Computed values

Task: estimate the BEEF-vdW result for Ta₂V₃Fe in R3̄m, no. 166.
Answer: DOS near EF (about ±0.2 eV) 0.970 states/eV per atom

Q: What does DFT (r2SCAN) give for MoIrGeSi in Cmmm, no. 65?
A: The DOS near EF (about ±0.2 eV) is 0.517 states/eV per atom.

Task: estimate the DFT (r2SCAN) result for TaW₃ in Immm, no. 71 (biaxial ε∥ = +1%, (001) plane).
Answer: DOS near EF (about ±0.2 eV) 0.351 states/eV per atom, average band velocity magnitude at EF 7.833 10⁵ m/s, energy relative to the unstrained structure 4.774 meV/atom and average in-plane stress (σxx + σyy)/2 (tensile > 0) 4.556 GPa

Q: What does DFT (r2SCAN) give for Li2TlAsI6 in R-3 (-1% uniaxial strain along [0001])?
A: The calculated Eg^dir is 2.156 eV.

Task: estimate the hybrid DFT (HSE06) result for Ga3AlPSb3 in Amm2 (on the lattice of Ga3AlPAs3) (remark: without LO-TO splitting).
Answer: highest optical phonon frequency at Γ 434 cm-1

Task: estimate the hybrid DFT (HSE06) result for Sr4BaO5 in I4/mmm.
Answer: calculated band gap Eg 3.67 eV

Q: What does DFT (r2SCAN) give for Cd2Zn3Te5 in I-4m2?
A: The ρ is 5.649 g/cm3, the ⟨dNN⟩ is 2.695 Å, the length of lattice vector a is 4.433 Å, the cell parameter along the c axis is 31.68 Å and the average of the 4 shortest interatomic distances from the Te site is 2.726 Å.

Task: estimate the DFT (r2SCAN) result for K₂AcAlSe₄ in P2/m, no. 10.
Answer: formation energy from the elements -1.51 eV per atom

Task: estimate the r²SCAN+SOC result for LuTiN₂ in R3̄m, no. 166.
Answer: formation energy from the elements -1.94 eV per atom

Q: What does r²SCAN+rVV10 give for Ti₄HfRu in P4/mmm, no. 123?
A: The DOS near EF (about ±0.2 eV) is 1.107 states/eV per atom.

Task: estimate the DFT-PBEsol result for Cs3PS4 in I-43m.
Answer: electron effective mass 0.46 m_0

Task: estimate the DFT-PBEsol result for In3BAs3Sb in Pmm2.
Answer: softest optical mode frequency at q = 0 (negative if unstable) 30.37 cm-1

Task: estimate the DFT (LDA) result for Ba₂AgCuP₂ in P6̄m2, no. 187.
Answer: formation energy from the elements -0.79 eV per atom

Q: What does DFT-PBEsol give for CaAuO₂ in C2/m, no. 12 (remark: without LO-TO splitting)?
A: The highest optical phonon frequency at Γ is 585 cm-1.

Q: What does DFT (r2SCAN) give for HfPd₂ in Fddd, no. 70?
A: The formation energy from the elements is -0.83 eV per atom.

Task: estimate the DFT-PBEsol result for InSiCN in P3m1, no. 156.
Answer: atomic volume 12.5 Å^3/atom

Task: estimate the DFT-PBEsol result for CaPtPb₂O₆ in Cmmm, no. 65 (uniaxial [100] strain of +4.5%, laterally clamped).
Answer: energy relative to the unstrained structure 18.09 meV/atom and uniaxial stress σ (positive in tension) 8.655 GPa

Q: What does r²SCAN+D3(BJ) give for Hf₂ZrS₄Se₂ in Cm, no. 8?
A: The atomic volume is 23.5 Å^3/atom.

Task: estimate the PET-MAD-S 1.6 (machine-learned potential) result for MgCd₇SSe₇ in P3m1, no. 156.
Answer: atomic volume 28.1 Å^3/atom

Task: estimate the DFT-PBEsol result for Mg2Zn4SeTe5 in P3m1.
Answer: calculated band gap Eg 0.76 eV

Q: What does DFT-PBEsol give for In₂Se in P3̄m1, no. 164 (biaxial ε∥ = -1%, (112̄0) plane)?
A: The softest optical mode frequency at q = 0 (negative if unstable) is 86.96 cm-1.

Q: What does hybrid DFT (HSE06) give for AgLiCdSiS₄ in I4̄, no. 82?
A: The bulk elastic modulus is 51 GPa.

Q: What does DFT-PBEsol give for LiAuP2 in C2/m (remark: doubtful: the gap is so narrow that the bands may be crossed or inverted)?
A: The calculated Eg^dir is 1.153 eV.

Task: estimate the DFT (r2SCAN) result for Ba₂MgAs₂ in Cmc2₁, no. 36.
Answer: static dielectric constant 15.8